Simulation summary

## U$_3$O$_8$ (space group Cmcm, no. 63)
r2SCAN results
highest spin moment of any atom: 0.877 μB